DFT results

compound & symmetry & case & method & remark & net spin magnetic moment per cell [Bohr magnetons] & maximum atom-resolved spin moment [Bohr magnetons] \\
\hline
Hg₂Zn₂S₃Se & P3m1 & neutral Se-on-Hg antisite defect (SeHg) (next to 3 S and 1 Se), calculated in a cell of 32 atoms & DFT-PBE & - & 2 & 0.932 \\
Cd₂HgS₂Se & P3m1 & Bi on the Se site (BiSe), site fraction 1/4 & WC & doubtful: the moment doesn't fit the electron count, so bands are partly filled on this k-mesh & 0.667 & 0.317 \\